DFT results

NaTlIn2C2 in P-6m2
functional: r2SCAN meta-GGA
density of states within about 0.2 eV of the Fermi level: 0.237 states/eV per atom

TiCu in P-6m2, at 5 GPa
functional: SCAN
density of states within about 0.2 eV of the Fermi level: 0.958 states/eV per atom
mean Fermi velocity: 3.244 10⁵ m/s